Simulation summary

Within HISS, O-vacancy defect near the interface of an amorphous La2O3 film on amorphous SiO2 (d = 2.9 Å from interface 2 into a-La2O3, local coordination 4 × La) (remark: one site in one model; shallow levels aren't counted; includes a wider rearrangement of the stack; the carrier is trapped on other atoms nearby; a lower structure may be missing) is found to have a stable charge with the Fermi level at the VBM of amorphous La2O3 of 2 e and a stable charge with the Fermi level at the CBM of amorphous La2O3 of 0.00 e.

A neutral S atom on Si's site in clean Si(001)-2×1 with +3.0% in-plane biaxial strain (surface supercell of 2.51 nm²) was studied in r²SCAN+rVV10 (remark: a bare dimer is flat rather than buckled in some state; on this stretched face a flat dimer may be lower; the reference's carrier lies at the surface, so it depends on that one's depth), where its mean length of the S atom's bonds to the host (in the top atomic layer) equals 2.36 Å and its mean length of the S atom's bonds to the host (in the third atomic layer (under a dimer row)) equals 2.38 Å.

The magnesium–silicon complex (Mg_Si–Si_N) in β-Si3N4 (charge -2, spin 1/2, on the N site with 3 Si at a mean 1.74 Å, about Cs symmetry, nucleus: Mg with 4 N at 1.89 to 2.29 Å and 1 Si at 2.46 Å, part of the defect, 2.46 Å from the atom with the most spin) was studied in HSE06 (remark: the isotropic part lacks core polarization), where its principal ²⁵Mg hyperfine value (smallest in size) equals -6.03 MHz, its principal ²⁵Mg hyperfine value (middle in size) equals -6.10 MHz and its principal ²⁵Mg hyperfine value (largest in size) equals -13.7 MHz.

Within harmonic transition-state theory on r²SCAN+rVV10//rev-vdW-DF2, the elementary step Si3H8* → SiH3SiH2SiH2* + H* on tetragonal MoSi2(112) (Si termination) with CO pre-adsorbed at 9.7 per nm² (A = 1.24 nm²) (remark: the same calculation in rev-vdW-DF2 missed its lab check on clean surfaces' barriers; the layer has a lower arrangement that the search missed; the surface itself rearranges; counts from the reactant's rearranged layer; the top may be too high, as its layer is in a higher form than the reactant's; may include a further rebuilding of the surface; any barrier to entering the layer is left out) is found to have a log10 of the reaction probability per collision from the gas (300 °C, if the layer doesn't block it) of -17.1.

Within rev-vdW-DF2 with HSE06 band edges, interstitial Zn in Al4Sb3As (space group P-43m) (an ordered alloy, with the pure elements as reservoirs) (remark: a lower state may be missing; not checked against measurements) is found to have a formation energy with Fermi level in mid gap of 1.26 eV and a most stable charge with Fermi level in mid gap of 0.00 e.

Within HISS, near-interface C_Si–H complex in the SiO2/4H-SiC(11-20) system (depth 0.9 Å in 4H-SiC, interface 1) (remark: one site in one model; shallow levels aren't counted) is found to have a stable charge with the Fermi level at the VBM of 4H-SiC of 1 e and a stable charge with the Fermi level at the CBM of 4H-SiC of -1 e.

Within transition-state theory on HSE06-D3(BJ)//r²SCAN+rVV10 with a CCSD(T) cluster correction, the etch step (*O)2SiF2 + HCl(g) + H2O(g) → (*O)SiClF2 + *OH + H2O(g) (HCl breaking the Si-O back bond, with H2O as the proton's relay) on α-quartz SiO2(0001) with a geminal silanol density of 9.7 nm⁻² (in-plane cell area of 1.44 nm²) (remark: r2SCAN+rVV10 missed its lab check on barriers; a higher saddle may lie on the way; a proton is already shared or passed in the adsorbed state; the saddle covers only a later part of the step; this method's largest rise lies between other states) is found to have a log10 of the rate constant of crossing the barrier in s⁻¹ (from the adsorbed state, 25 °C) of -18.2, a log10 of the rate constant of crossing the barrier in s⁻¹ (from the adsorbed state, 250 °C) of -5.2 and a log10 of the rate constant of crossing the barrier in s⁻¹ (from the adsorbed state, 600 °C) of 1.8.

Within LAK on r²SCAN geometries, an O atom (neighbours Ga at 1.90 Å (which has 4 O), Ga at 1.90 Å (4 O), Ga at 1.95 Å (4 O); 2.37 Å from the defect) at an O vacancy (charge +2; the missing O was bonded to 2 Ga and 2 Zn; nearest metals Ga at 2.2 Å, Zn at 2.4 Å, Ga at 2.4 Å, Zn at 2.7 Å and Zn at 2.8 Å) in amorphous Ga-Zn oxide (Ga:Zn = 2:1) (remark: such values missed their lab check; a learned potential made the glass) is found to have a quadrupole coupling C_Q of ¹⁷O of 6.97 MHz and a field-gradient asymmetry η of 0.29.

Li on Al's site next to Ti on Al's site in wurtzite AlN (space group P63mc) (charge -2, spin 1/2, about Cs symmetry, nucleus: N with 3 Al at 1.85 to 1.89 Å and 1 Ti at 2.03 Å, 2.03 Å from the atom with the most spin, mean of 2 alike) was studied in HSE06, where its principal ¹⁴N hyperfine value (smallest in size) equals -0.08 MHz, its principal ¹⁴N hyperfine value (middle in size) equals -2.90 MHz, its principal ¹⁴N hyperfine value (largest in size) equals -3.43 MHz and its core-polarization part of the isotropic ¹⁴N hyperfine coupling equals -0.20 MHz.

An In atom (with a share of the trapped electrons; neighbours O at 2.08, 2.11 and 2.28 Å; nearest metal In at 2.82 Å; 3.17 Å from the defect) at interstitial H (charge -1; as a hydroxyl; nearest metals In at 2.6 Å, In at 2.7 Å, In at 3.2 Å, In at 3.2 Å and In at 3.4 Å) in amorphous In-Zn oxide (In:Zn = 1:1) was studied in r2SCAN (remark: not checked against measurements; a learned potential made the glass; it may ionize in a larger cell; metals trap two of the electrons, and in HSE06 such forms are almost never as stable as charge +1; without the cell's charged background, about 0.2 eV higher per unit of positive charge; with the core hole its sign may differ), where its initial-state In 1s binding-energy shift (relative to its element's mean in the defect-free film) equals 0.16 eV and its initial-state In 1s binding-energy shift (relative to the same atom without the defect) equals 0.25 eV.

Within DD-PBE0 on HSE06 geometries, the silicon–silicon complex (Si_Al–Si_Al) in θ-Al2O3 (space group C2/m, no. 12) (charge +1, spin 1/2, on the Al site with 4 O at a mean 1.77 Å and the Al site with 4 O at a mean 1.77 Å, about Cs symmetry, nucleus: O with 1 Si at 1.71 Å and 3 Al at 2.00 to 2.06 Å, 1.71 Å from the atom with the most spin, mean of 2 alike) (remark: this charge is never the stable one) is found to have an isotropic ¹⁷O hyperfine coupling a of -64.4 MHz, an axial ¹⁷O hyperfine coupling b (A∥ = a + 2b) of -7.39 MHz, a quadrupole coupling eQVzz/h of ¹⁷O of -3.43 MHz and a net spin on the atom (in its Voronoi cell) of 0.057 electrons.

A C atom (in C4F4; bonded to F and 2 C; C-F 1.35 Å, C-C 1.35 to 1.45 Å) of reacted hexafluorobutadiene (split into 2 × F (on Al) and C4F4 (on Al)) on Al(111) (clean surface) (surface coverage 0.91 nm⁻²) was studied in PBEsol ΔSCF on r²SCAN+rVV10 geometries (remark: its lab check passed, but had no case like this; other products may be lower), where its core-level C 1s binding energy (from the Fermi level, calibrated to one measured line) equals 286.26 eV.

A Si atom (bonded to 1 O at 1.66 Å and 3 Si at 2.38 to 2.47 Å; 2.0 Å from the defect's centre; 0.4 Å into the Si0.75Ge0.25 from the Si0.75Ge0.25/SiO2 interface at the channel's upper face) at an O vacancy with added F (charge -1; 0.6 Å into the amorphous SiO2 from the Si0.75Ge0.25/SiO2 interface at the channel's upper face) in a stack of HfO2/SiO2 on Si0.75Ge0.25(001) strained to Si was studied in r²SCAN ΔSCF on HSE06 geometries (remark: atoms' shifts narrowly missed their lab check; one small model of the interface; the alloy is an ordered stand-in; the frozen core made Si's shifts 12% too large in test molecules), where its core-level Si 2p binding-energy shift (relative to the mean line inside the Si0.75Ge0.25 without the defect) equals 0.59 eV.

Within HISS, interstitial O near the interface of orthorhombic HfO2(100) on amorphous SiO2 (4.8 Å into the amorphous SiO2 from interface 1, bonded to 2 Si at charge 0, bonded to 2 Si at charge -2) (remark: one site in one model; the defect moves or rebonds away from this site; its depth differs with its charge; the same calculation in HSE06 missed its lab check) is found to have a transition level above valence band of orthorhombic HfO2 (0/-2) of 3.54 eV.

Within DD-PBE0 on HSE06 geometries, the nitrogen–zirconium complex (N_O–Zr_Hf) in ferroelectric orthorhombic HfO2 (charge 0, spin 1/2, on the O site with 3 Hf at a mean 2.10 Å, about C1 symmetry, nucleus: Hf with 6 O at 2.04 to 2.26 Å and 1 N at 2.18 Å, 2.18 Å from the atom with the most spin) (remark: the electron may be partly the host's own; the isotropic part lacks core polarization) is found to have an isotropic ¹⁷⁷Hf hyperfine coupling a of -20.3 MHz and an axial ¹⁷⁷Hf hyperfine coupling b (A∥ = a + 2b) of -0.44 MHz.

Within HSE06-D3(BJ)//r²SCAN+rVV10 with a ωB97M-V cluster correction, the etch step (*Ge)2(*GeH)GeF + H2O(g) → (*Ge)2GeF(OH) + *GeH2 (H2O breaking the Ge-Ge dimer bond) on Ge(100)-(2×1), with one H on each dimer atom (1.28 nm² cell) (remark: r2SCAN+rVV10 missed its lab check on barriers) is found to have an activation barrier (from the adsorbed state) of 1.22 eV.

an N vacancy with added 2 H near the interface of pseudomorphic Al0.25Ga0.75N on GaN(0001) (1.0 Å into the Al0.25Ga0.75N from interface 1, the Ga face, (0001), of GaN against Al0.25Ga0.75N) was studied in r2SCAN (remark: one site in one model; not checked against measurements), where its binding energy (positive if bound) relative to 2 separate atoms of interstitial H 5.0 Å into the Al0.25Ga0.75N (Fermi level at the VBM of GaN) equals 0.24 eV, its binding energy (positive if bound) relative to 2 separate atoms of interstitial H 5.0 Å into the Al0.25Ga0.75N (Fermi level at mid-gap of GaN) equals 1.86 eV and its binding energy (positive if bound) relative to 2 separate atoms of interstitial H 5.0 Å into the Al0.25Ga0.75N (Fermi level at the CBM of GaN) equals 3.65 eV.

Within PBEsol ΔSCF on r²SCAN+rVV10 geometries, a surface Zr atom (bonded to 6 O, and to O of the adsorbate; 1.4 Å below the adsorbate-free surface's top heavy atom; one of 2 alike) beside reacted CF3COOH (split into C2F3O2 (on Zr) and H (on O)) on pristine (-111) facet of m-ZrO2 (surface coverage 0.75 nm⁻²) (remark: its lab check passed, but had no case like this; its calibration, in a metal, may not carry over; other products may be lower; less sure for a transition metal in a compound) is found to have a core-level Zr 3d5/2 binding energy (from the vacuum level of the adsorbate-free surface, calibrated to one measured line) of 186.43 eV.

Within r²SCAN+rVV10, the band of the bend of CH bonded to two C and Ru (mixed with the bend of CH bonded to two C and Ir; the 3rd highest in wavenumber of 6 such; 3 modes per cell) at the reacting site after the step RuCp2 → Ru(C5H5)* + C5H5* on Ir(111), with a quarter layer of O in fcc hollows (2×2) (simulation cell of 1.0 nm²) (remark: such values missed their lab check in r2SCAN+rVV10; the product may have lower forms) is found to have a harmonic wavenumber of the band's lowest mode of 1061 cm-1 and a harmonic wavenumber of the band's highest mode of 1069 cm-1.

Zr in place of one Mo atom in the top plane of the Mo(111) surface was studied in r²SCAN+rVV10 on rescaled rev-vdW-DF2 geometries (remark: the same calculation in rev-vdW-DF2 missed its lab check on pure metals), where its substitution energy (Zr taken from solid Zr, Mo returned to solid Mo) equals -1.10 eV and its segregation energy (from the like site 5.2 Å deep, negative if this site is favored) equals -1.24 eV.

Within HSE06, interstitial Cl in a stack of monoclinic HfO2(001) between Ti3AlC(001) electrodes (1.9 Å from the electrode's outer plane at interface 1, 7.5×10¹³ per cm²) (remark: one site in one model; includes a false magnetism of the electrode) is found to have a number of Bader electrons that the electrode gains from the defect of -0.62 and a Bader charge of the Cl atom of -0.92 e.

Within r²SCAN+rVV10, a shorted capacitor of polar (Pca21) HfO2 (001) between Ru(0001) electrodes (8 cation planes thick, hcp Ru strained to fit the film, abrupt single-domain model, polarization counted from cubic fluorite, polarized from bottom to top, with one O moved from the film's outermost layer into the electrode at the bottom interface, one per 79 Å², neutral cell) (remark: this method missed its lab check; the electrode is strained by up to 6.4%; the moved atom left the layer that it was put in) is found to have an energy to move that O into the electrode of 3.40 eV.

Within rev-vdW-DF2, an ordered monolayer of the aminosilane C14H16F17NSi (O-H* + R-SiMe2(NMe2) → O-SiMe2R* + HNMe2, R = 1H,1H,2H,2H-perfluorodecyl) on Si(111), with one OH on each top Si atom (remark: not checked against measurements; a small difference, which magnifies errors) is found to have a reaction energy per added molecule (on going from 2.23 to 2.61 per nm², negative if favourable) of -1.1 eV and a reaction energy per added molecule (on going from 2.61 to 3.13 per nm², negative if favourable) of 0.9 eV.

The nearest metal to an H on metal at interstitial H (charge -1) in amorphous InGaZnO4 was studied in LAK on r²SCAN geometries (remark: such values missed their lab check, which had only other elements; a learned potential made the glass; some sites include a lasting rearrangement of the glass; most sites probably have a lower form), where its size of the quadrupole coupling C_Q of ¹¹⁵In (mean over 17 sites where that is In) equals 227 MHz, its size of the quadrupole coupling C_Q of ¹¹⁵In (lowest of 17 sites where that is In) equals 111 MHz, its size of the quadrupole coupling C_Q of ¹¹⁵In (highest of 17 sites where that is In) equals 415 MHz, its scatter (1σ) of the size of the quadrupole coupling C_Q of ¹¹⁵In (over 17 sites where that is In) equals 87 MHz and its size of the quadrupole coupling C_Q of ¹¹⁵In (mean over the 9 sites where it's bonded to 4 O and 1 H) equals 254 MHz.